Calculated properties

[HSE] hexagonal lanthana, Ca atom occupying a La lattice site (remark: r2SCAN misplaces the host's 4f levels; the host's gap may be too narrow; not checked against measurements): transition level above valence band (+1/-1) = 1.15 eV, transition level below conduction band (+1/-1) = 4.08 eV
[HISS] gallium(III) nitride, Ca–P complex (Ca_Ga–P_N), spin state with total moment 0 μB for defect charge +1 and 1 μB for defect charge 0, metastable form of the defect at charge 0 (remark: this method missed its lab check): transition level above valence band (+1/0) = 1.46 eV, transition level below conduction band (+1/0) = 2.60 eV
[HSE] monoclinic zirconium dioxide, C–Ge complex (C_O–Ge_Zr), most stable geometry for each charge state (remark: not checked against measurements): transition level above valence band (+4/+2) = 2.56 eV, pressure coefficient of the transition level's height above the valence band (+4/+2) = -4 meV/GPa, pressure coefficient of the transition level's depth below the conduction band (+4/+2) = 0 meV/GPa
[r²SCAN] ordered Hf₀.₅Zr₀.₅O₂ [#7], N at an interstitial site, net spin moment: 1 μB for charge 0, 0 μB for charge -1 (remark: this method missed its lab check): transition level above valence band (0/-1) = 1.87 eV, transition level below conduction band (0/-1) = 2.60 eV
[G0W0 from r2SCAN + r2SCAN relaxation energies] zeta-niobium(V) oxide, Ag at an interstitial site (remark: a lower state may be missing; less sure for a partly filled d or f shell; a charge may not be stable; the host's gap is unsure; not converged with the cell's size; not checked against measurements): transition level above valence band (+3/+2) = 1.08 eV, transition level above valence band (+2/+1) = 1.15 eV
[HSE] α-quartz silicon dioxide [#154], Sn–Li complex (Sn_Si–Liᵢ), most stable geometry for each charge state (remark: not checked against measurements): transition level above valence band (+1/0) = 4.69 eV, pressure coefficient of the transition level's height above the valence band (+1/0) = 125 meV/GPa, pressure coefficient of the transition level's depth below the conduction band (+1/0) = -20 meV/GPa
[r²SCAN] 4H-silicon carbide [#186], Ga atom occupying a Si lattice site next to a vanadium atom occupying a Si lattice site, hk configuration on Si sites, total magnetic moment 1 μ_B for q = -1 and 2 μ_B for q = -2 (remark: the pair isn't bound at some charges; this method missed its lab check): transition level above valence band (-1/-2) = 2.36 eV, transition level below conduction band (-1/-2) = 0.25 eV
[DD-r2SCAN] C [Fd-3m], Y on C's site, net spin 0 μB at charge +1 and 1 μB at charge 0 (remark: the spin is unsure; may be a broken-symmetry spin state): transition level above valence band (+1/0) = 1.39 eV, transition level below conduction band (+1/0) = 4.19 eV
[r²SCAN] Ir_i in amorphous MgAl₂O₄, energetically preferred site of each cell, arithmetic mean over cells (remark: not checked against measurements; a learned potential made the glass): transition level above valence band (+3/+2) = 1.08 eV, transition level above valence band (+2/+1) = 1.17 eV, transition level above valence band (+1/-1) = 2.59 eV
[r²SCAN] rutile SnO2 [P42/mnm], Mg on Sn's site, net spin 2 μB at charge 0 and 1 μB at charge -1 (remark: the spin is unsure; depends on the cell's size; this method missed its lab check): transition level above valence band (0/-1) = 0.04 eV, transition level below conduction band (0/-1) = 1.74 eV
[DD-r2SCAN] α-aluminum oxide [#167], Ta at an interstitial site, net spin moment: 1 μB for charge +4, 0 μB for charge +3 (remark: the same atoms are lower as another defect; an unsure charge correction): transition level above valence band (+4/+3) = 4.82 eV, transition level below conduction band (+4/+3) = 5.33 eV
[r²SCAN] c-boron nitride, B self-interstitial, spin state with total moment 0 μB for defect charge +1 and 1 μB for defect charge 0, metastable form of the defect at charge 0 (remark: this method missed its lab check): transition level above valence band (+1/0) = 3.81 eV, transition level below conduction band (+1/0) = 1.19 eV
[DD-RSH-CAM] rhombohedral BTO, P at an interstitial site (remark: a lower state may be missing; this method missed its lab check): transition level above valence band (+3/+2) = 4.04 eV, transition level below conduction band (+3/+2) = 1.15 eV, transition level above valence band (+2/-1) = 4.46 eV, transition level below conduction band (+2/-1) = 0.73 eV
[HSE] silicon carbodiimide nitride [#41], Er atom occupying a C lattice site (remark: the carriers may be the host's own; a charge may not be stable; the host's gap may be too narrow; not checked against measurements; 4f levels left out): transition level above valence band (-1/-2) = 4.44 eV, transition level below conduction band (-1/-2) = 1.34 eV
[HSE] extra Cl atom on the Se side of free-standing Janus monolayer WSSe in the 2H phase (remark: depends on the cell's size; such values missed their lab check): transition level above valence band (+1/0) = -0.22 eV, transition level below conduction band (+1/0) = 2.46 eV, transition level relative to the vacuum level (+1/0) = -6.04 eV
[r²SCAN] beta-gallium(III) oxide, N–vacancy complex (N_O–V_O), on O bonded to 4 Ga at 2.01 Å on average and O bonded to 4 Ga at 2.01 Å on average, magnetization 1 μB per cell at charge +2 and 0 μB per cell at charge +1, not the lowest-energy form at charge +2 (remark: this method missed its lab check): transition level above valence band (+2/+1) = 0.25 eV, transition level below conduction band (+2/+1) = 2.77 eV
[HSE] cadmium telluride, W atom occupying a Cd lattice site (remark: spin-orbit coupling matters here, and is left out; less sure for a partly filled d or f shell): transition level above valence band (+2/+1) = 0.72 eV, transition level below conduction band (+2/+1) = 0.86 eV
[HISS] aluminum nitride, Li atom occupying an Al lattice site, spin state with total moment 3 μB for defect charge +1 and 2 μB for defect charge 0, metastable form of the defect at charge 0 (remark: the spin is unsure; this method missed its lab check): transition level above valence band (+1/0) = 0.96 eV, transition level below conduction band (+1/0) = 5.66 eV
[DD-r2SCAN] gallium(III) phosphide, As atom occupying a Ga lattice site, net spin moment: 0 μB for charge 0, 1 μB for charge -1: transition level above valence band (0/-1) = 2.12 eV, transition level below conduction band (0/-1) = 0.23 eV
[HSE] sinoite (disilicon dinitride oxide), B–C complex (B_Si–C_N), most stable geometry for each charge state (remark: not checked against measurements): transition level above valence band (0/-1) = 1.51 eV, pressure coefficient of the transition level's height above the valence band (0/-1) = 50 meV/GPa, pressure coefficient of the transition level's depth below the conduction band (0/-1) = 8 meV/GPa
[HSE] argutite (germania), Pd at an interstitial site (remark: a lower state may be missing; less sure for a partly filled d or f shell; the host's gap may be too narrow; this method missed its lab check): transition level above valence band (+4/+3) = 0.55 eV, transition level below conduction band (+4/+3) = 3.23 eV, transition level above valence band (+3/+2) = 1.59 eV, transition level below conduction band (+3/+2) = 2.18 eV, transition level above valence band (+2/+1) = 2.61 eV, transition level below conduction band (+2/+1) = 1.16 eV
[HSE] silicon, Se–F complex (Se_Si–Fᵢ), net spin moment: 0 μB for charge +1, 1 μB for charge 0 (remark: it has rearranged away from the named sites; depends on the cell's size): transition level above valence band (+1/0) = 1.08 eV, transition level below conduction band (+1/0) = 0.06 eV
[r2SCAN with HSE06 band edges + a hydrogenic model with r2SCAN's band mass] Zn2SnO4 [P4122], Sc on Zn's site, on the 4a site with 6 O neighbours at a mean 2.13 Å (remark: less sure for a partly filled d or f shell; the host's gap may be too narrow; this method missed its lab check): transition level above valence band (+1/0) = 3.24 eV, transition level below conduction band (+1/0) = 0.03 eV
[DD-r2SCAN] magnesia, Tc atom occupying a Mg lattice site, net spin moment: 2 μB for charge +1, 1 μB for charge 0: transition level above valence band (+1/0) = 5.23 eV, transition level below conduction band (+1/0) = 3.39 eV